Computed values

TiRhCuGa in F-43m, lattice parameters set to TiRhCuSn values / r²SCAN (remark: without LO-TO splitting) / highest-frequency Γ mode without LO–TO splitting: 194 1/cm
Ti4InMgC2 in P-6m2 / r²SCAN / ab-plane electron-phonon resistivity at 300 K: 12.68 μΩ·cm / phonon-induced electrical resistivity in the c direction at 300 K: 88.38 μΩ·cm / e-ph coupling constant: 0.201 / electronic MFP λe (T = 300 K): 10.35 nm
ordered Ga0.625Al0.375Sb in R3m / PET-OMAD-S (machine-learned potential) / volume per atom: 29 Å^3/atom
BeCu2SnSe2S2 in C2 / r2SCAN-L / formation energy: -0.5 eV atom⁻¹